{"formula": "rhombohedral lithium niobium bismuth oxide Li2NbBiO6", "sg": "R3", "xc": "PBE", "formation energy per atom [eV atom⁻¹]": -1.79}
{"formula": "tetragonal intermetallic RuNiCu3", "sg": "I4mm", "case": "biaxially strained by -2.4% in the (110) plane, cell otherwise fixed", "xc": "PET-OMat-S (machine-learned potential)", "energy difference ΔE with respect to the unstrained lattice [meV/atom]": 17.84, "mean biaxial stress (tension positive) [GPa]": -10.51}
{"formula": "tetragonal barium titanium niobium oxide Ba2TiNbO6", "sg": "P4/mmm", "case": "under biaxial strain of +1% in the (001) plane", "xc": "PBE", "lattice strain perpendicular to the (001) planes [%]": -0.625}
{"formula": "monoclinic MnCoLa2O6", "xc": "PBE+U", "volume [Å³ per atom]": 12.2}